We ran r2SCAN meta-GGA on Fe2Ir3 [R-3m] and found that its volume is 13.5 Å³/atom.
We ran r2SCAN meta-GGA on Zn7Be7Se10S4 [No. 43] and found that its volume is 18.9 Å³/atom.